According to DFT-PBEsol, Sr substituting for Ba (next to 2 Ga and 6 Pt) in Ba3Pt3Ga in P-1 (1 in 12) has a mean density of states in a window of roughly ±0.4 eV centred on E_F of 0.452 states/eV per atom.
At the DFT-PBEsol level, perovskite calcium ruthenium trioxide shows a mean density of states in a window of roughly ±0.4 eV centred on E_F of 0.687 states/eV per atom, a spin polarisation in the vicinity of the Fermi level of -10.70 % and a largest atomic spin magnetic moment of 0.647 μB.
According to DFT-PBEsol, Ag6 Bi1 S4 Sb1 Se4 in P1 has a mean density of states in a window of roughly ±0.4 eV centred on E_F of 0.429 states/eV per atom and a ΔH_mix relative to Ag3SbS2Se2 (C2) and Ag3BiS2Se2 (C2) of 5.156 meV per atom.
At the DFT (r2SCAN) level, Ca-site Sr in Ca1 Ir1 La1 in Pnma (1/8 substitution) shows a mean density of states in a window of roughly ±0.4 eV centred on E_F of 0.584 states/eV per atom.
At the DFT (r2SCAN) level, Zr-site Li in zirconium monosulfide in P4/nmm (25% Li substitution) shows a mean density of states in a window of roughly ±0.4 eV centred on E_F of 0.450 states/eV per atom.
According to HSEsol, Pt-site Ga in Cu2 Pt1 Rh1 in P4/mmm (1/8 substitution) has a mean density of states in a window of roughly ±0.4 eV centred on E_F of 0.787 states/eV per atom.
At the r²SCAN+SOC level, Ir-site Ag (site 3 of 3) in Ga3 Ir4 La2 Sc1 in C222 (1/12 substitution) shows a mean density of states in a window of roughly ±0.4 eV centred on E_F of 0.531 states/eV per atom.
According to DFT-PBEsol, neutral interstitial H in Al1 Ga5 N3 P3 in Cm (36-atom supercell) has a mean density of states in a window of roughly ±0.4 eV centred on E_F of 0.087 states/eV per atom.
At the DFT (r2SCAN) level, Sb-site Cr in famatinite (Cu3SbS4) (1/4 substitution) shows a mean density of states in a window of roughly ±0.4 eV centred on E_F of 0.410 states/eV per atom, a spin polarisation in the vicinity of the Fermi level of 10.38 %, a cell spin magnetic moment of 1.698 μB and a largest atomic spin magnetic moment of 2.288 μB.
According to DFT (r2SCAN), Sn-site As in Mo1 Nb6 Sn1 in Pm-3 (1/4 substitution) has a mean density of states in a window of roughly ±0.4 eV centred on E_F of 0.699 states/eV per atom.
According to DFT (r2SCAN), TaRuNiCu in Pmmm has a mean density of states in a window of roughly ±0.4 eV centred on E_F of 0.341 states/eV per atom.
According to DFT-PBEsol, Cr3 Nb2 Si1 in R-3m has a mean density of states in a window of roughly ±0.4 eV centred on E_F of 0.668 states/eV per atom.
At the hybrid DFT (HSE06) level, Bi1 Cu1 Sr1 in P-6m2 shows a mean density of states in a window of roughly ±0.4 eV centred on E_F of 0.139 states/eV per atom.
According to vdW-DF-cx, neutral Zn on the Pt site in Ir1 Pt2 Zn1 in Cmmm (32-atom supercell) has a mean density of states in a window of roughly ±0.4 eV centred on E_F of 0.702 states/eV per atom.
According to WC+SOC, a substitutional Ca dopant in gold (6.25% Ca substitution) has a mean density of states in a window of roughly ±0.4 eV centred on E_F of 0.306 states/eV per atom.
According to hybrid DFT (HSE06), Fe-site Mn in Al1 C1 Co2 Fe1 in P2/m (1/6 substitution) has a mean density of states in a window of roughly ±0.4 eV centred on E_F of 0.114 states/eV per atom, a spin polarisation in the vicinity of the Fermi level of 53.06 %, a cell spin magnetic moment of 31 μB and a largest atomic spin magnetic moment of 3.377 μB.
According to hybrid DFT (HSE06), Ni6SnGeSe8 in Imm2 has a mean density of states in a window of roughly ±0.4 eV centred on E_F of 0.592 states/eV per atom.
At the r²SCAN+rVV10 level, Ru-site Fe in La3 Ru1 in Pnma (1/8 substitution) shows a mean density of states in a window of roughly ±0.4 eV centred on E_F of 1.042 states/eV per atom.
At the optPBE-vdW level, a neutral Ir vacancy (4-fold site) in SrIr2In2 in P4/nmm (30-atom cell) shows a mean density of states in a window of roughly ±0.4 eV centred on E_F of 0.468 states/eV per atom.
At the DFT-PBEsol level, C4 Hf3 Mo3 Nb2 in P3m1 shows a mean density of states in a window of roughly ±0.4 eV centred on E_F of 0.697 states/eV per atom.
At the DFT (r2SCAN) level, rhombohedral LaNiO3 (remark: doubtful) shows a mean density of states in a window of roughly ±0.4 eV centred on E_F of 0.117 states/eV per atom and a largest atomic spin magnetic moment of 1.008 μB.
According to DFT-PBEsol, a neutral Zr-site vacancy in Al3 V1 Zr2 in R-3m (24-atom supercell) has a mean density of states in a window of roughly ±0.4 eV centred on E_F of 0.814 states/eV per atom, a spin polarisation in the vicinity of the Fermi level of -0.16 % and a largest atomic spin magnetic moment of 0.190 μB.
At the DFT (r2SCAN) level, C6 Cr23 in Fm-3m shows a mean density of states in a window of roughly ±0.4 eV centred on E_F of 0.783 states/eV per atom.
According to DFT (r2SCAN), N substituting for C (next to 6 Zr) in YZr3C2S2 in P3m1 (1 in 8) has a mean density of states in a window of roughly ±0.4 eV centred on E_F of 0.288 states/eV per atom.